Simulation summary

PBEsol run on Si diffusion along the coherent interface of Rh(111) with Ru(0001), commensurate 1:1 supercell, rotated 0°, with Ru strained -0.6%/-0.6% (remark: the same calculation in r2SCAN missed its lab check; an idealized interface) finished: E_segr vs the solute in its ground-state site in bulk Rh (<0 = bound) = 0.03 eV
RPBE run on aluminum grain-boundary diffusion along the CSL Σ5 (210)[001] symmetric tilt boundary in face-centred cubic rhodium (remark: the same calculation in r2SCAN missed its lab check) finished: E_segr vs the solute in its ground-state site in bulk Rh (<0 = bound) = -0.27 eV
r2SCAN run on diffusive transport of phosphorus along the Rh(111)/TiN(111) coincidence interface (TiN terminated by N), 16:13 heterointerface supercell, azimuthal angle 13.9°, misfit strain of -0.4% and -0.4% accommodated in TiN (remark: this method missed its lab check; an idealized interface) finished: E_segr vs the solute in its ground-state site in bulk Rh (<0 = bound) = -1.02 eV
PBEsol run on Si diffusion along the coincidence interface of Rh(111) with Ta-terminated WC-type TaN(0001), 16:13 heterointerface supercell, azimuthal angle 13.9°, misfit strain of 1.5% and 1.5% accommodated in TaN (remark: the same calculation in r2SCAN missed its lab check; an idealized interface; may depend on the cell's width; metastable, as the host can rebuild around the defect) finished: E_segr vs the solute in its ground-state site in bulk Rh (<0 = bound) = -0.03 eV
PBEsol run on Se diffusion along the coincidence interface of Rh(111) with Al-terminated α-Al2O3(0001), matched at 3:1 surface cells, rotated by 30°, Al2O3 strained by -2.2% and -2.2% (remark: the same calculation in r2SCAN missed its lab check; an idealized interface; the cell's two interfaces act on each other across the thin layer) finished: E_segr vs the solute in its ground-state site in bulk Rh (<0 = bound) = -0.94 eV
PBEsol run on H diffusion along the coincidence interface of Rh(111) with N-terminated wurtzite AlN(000-1), 4:3 heterointerface supercell, azimuthal angle 30°, misfit strain of -0.1% and -0.1% accommodated in AlN (remark: the same calculation in r2SCAN missed its lab check; an idealized interface) finished: E_segr vs the solute in its ground-state site in bulk Rh (<0 = bound) = 0.07 eV
r2SCAN run on zinc diffusion along the CSL heterointerface of Rh(111) and O-terminated low-quartz SiO₂(0001), 13:4 heterointerface supercell, azimuthal angle 13.9°, misfit strain of -1.5% and -1.5% accommodated in SiO₂ (remark: this method missed its lab check; an idealized interface) finished: E_segr vs the solute in its ground-state site in bulk Rh (<0 = bound) = -0.84 eV